Computed values

compound; system; functional; remark; shortest Zr–Cl bond [Å]; largest bonded Zr–Cl distance [Å]; bond length between adsorbate Zr and surface N [Å]; min. Zr-Ta bond length (to surface) [Å]; longest Zr–Ta bond length to the surface [Å]; height z (z = 0 at the top heavy atom of the adsorbate-free surface) [Å]
distorted cubic TaN(100) without adsorbates; Zr atom (bonded to 4 Cl, and to N and 2 Ta of the surface) of intact adsorbed ZrCl4, coverage 0.65 per nm²; r2SCAN+rVV10; "the thin slab distorts; the surface is metastable, as it has a lower form"; 2.51; 2.56; 2.17; 2.90; 2.91; 1.6